DFT results

Calculations on ZnCuPd3 in Cmcm with PBEsol (remark: doubtful) yield a N(E) within ~0.2 eV of EF of 0.475 states/eV per atom.
Calculations on the (101) surface of Ti5In4Al in P4/mmm (8.7 Å film) with r2SCAN+SOC yield a N(E) within ~0.2 eV of EF of 0.854 states/eV per atom.
Calculations on Ba2LaAu in P4mm with WC yield a N(E) within ~0.2 eV of EF of 1.250 states/eV per atom and a Fermi-surface average of vF of 2.587 10⁵ m/s.
With r2SCAN, we obtain for a (110)-cut slab of InPd2Zr (about 9 Å thick, with cadmium in place of the outermost indium) a N(E) within ~0.2 eV of EF of 0.528 states/eV per atom.
With MS-B86bl, we obtain for AlGa2Ta in I4/mmm a N(E) within ~0.2 eV of EF of 0.185 states/eV per atom and a Fermi-surface average of vF of 3.519 10⁵ m/s.
Calculations on Al4Ni2Co in C2/m with PBEsol yield a N(E) within ~0.2 eV of EF of 0.361 states/eV per atom.
Calculations on the (10-10) surface of HfNb2C3 in P-3m1 (5.5 Å film) with PBEsol yield a N(E) within ~0.2 eV of EF of 0.636 states/eV per atom.
With r2SCAN, we obtain for AlIn2Zr (100) in I4/mmm (slab thickness = 4.1 Å) (remark: doubtful) a N(E) within ~0.2 eV of EF of 0.725 states/eV per atom.
Calculations on Ni3Pd in R-3m with SOGGA yield a N(E) within ~0.2 eV of EF of 1.642 states/eV per atom, a Fermi-surface average of vF of 2.516 10⁵ m/s, a degree of spin polarisation around EF of -76.40 % and a maximum spin magnetic moment on a single atom of 0.693 Bohr magnetons.
Calculations on NiRhP (100) in P4/nmm (slab thickness = 3.5 Å) with LDA yield a N(E) within ~0.2 eV of EF of 0.441 states/eV per atom.
With HISS+SOC, we obtain for NbTiSi in P-62m a N(E) within ~0.2 eV of EF of 0.404 states/eV per atom.
Calculations on Pt2La2Ca in P4/mbm with r2SCAN yield a N(E) within ~0.2 eV of EF of 0.777 states/eV per atom.
Calculations on a (001) film of Ni3GeSi2 (about 8 Å thick ({101} on the underlying tetragonal axes), with Pd for the outermost Ni) with HSE06 yield a N(E) within ~0.2 eV of EF of 0.346 states/eV per atom.
With LDA, we obtain for Pd2Pt8Rh (100) in C2/m (slab thickness = 13.6 Å) a N(E) within ~0.2 eV of EF of 1.845 states/eV per atom.
Calculations on Fe2ThSi2 in I4/mmm with r2SCAN yield a N(E) within ~0.2 eV of EF of 0.602 states/eV per atom.
With optPBE-vdW, we obtain for AlAuMgCa (001) in C2/m (slab thickness = 22.7 Å) (remark: doubtful) a N(E) within ~0.2 eV of EF of 0.530 states/eV per atom.
Calculations on CrNb4Si3 (101) in I4/mcm (slab thickness = 10.9 Å) with HSE06 yield a N(E) within ~0.2 eV of EF of 0.400 states/eV per atom.
Calculations on GaZnCuIr in I-4m2 with PBEsol yield a N(E) within ~0.2 eV of EF of 0.308 states/eV per atom, a Fermi-surface average of vF of 7.234 10⁵ m/s, a Hill shear modulus of 59.13 GPa, a polycrystalline Young's modulus (Hill) of 160.6 GPa, an elastic stiffness constant C11 of 236.4 GPa and an elastic stiffness constant C12 of 152.2 GPa.
Calculations on Al4Ni5Zr (110) in P4/mmm (slab thickness = 6.1 Å) with PBEsol yield a N(E) within ~0.2 eV of EF of 0.605 states/eV per atom.
Calculations on RhMg2Sr (11-20) in R3m (slab thickness = 11.5 Å) with r2SCAN+SOC yield a N(E) within ~0.2 eV of EF of 0.521 states/eV per atom.
Calculations on Ni2Mo (001) in I4/mmm (slab thickness = 16.1 Å) with r2SCAN yield a N(E) within ~0.2 eV of EF of 0.998 states/eV per atom.
With HSEsol, we obtain for Zn5Rh2La (010) in Immm (slab thickness = 7.5 Å) a N(E) within ~0.2 eV of EF of 0.391 states/eV per atom.
Calculations on Sn2AsTe (11-20) in R3m (slab thickness = 4.1 Å) with HSE06 yield a N(E) within ~0.2 eV of EF of 0.242 states/eV per atom.
Calculations on TaHfB4 in P6/mmm with LDA yield a N(E) within ~0.2 eV of EF of 0.216 states/eV per atom.